Computed values

| Compound | Space group | Case | Functional | Result |
|---|---|---|---|---|
| trigonal Ni$_{2}$In$_{3}$ | P$\bar{3}$m1 | neutral indium vacancy (VIn) (11-fold site), 30-atom supercell | PBEsol | mean outward shift of the defect site's first shell of neighbours -0.088 Å; largest shift of a host atom 0.323 Å |
| tetragonal LiAlO$_{2}$ | P4$_{1}$2$_{1}$2 | (001) surface, 4.7-Å-thick slab | PBEsol | theoretical band gap 3.53 eV |
| monoclinic W$_{3}$Mo$_{4}$ | C2/m | - | PBEsol | lattice constant a 18.04 Å; lattice constant b 4.436 Å; lattice constant c 2.727 Å; density 14.30 g/cm³; mean distance to the nearest neighbour 2.716 Å; β of the conventional cell 95.78 ° |
| Ti3MoSi2C6 | C2 | (100) surface, 14.5 Å film | r2SCAN | density of states within about 0.2 eV of the Fermi level 0.294 states/eV per atom |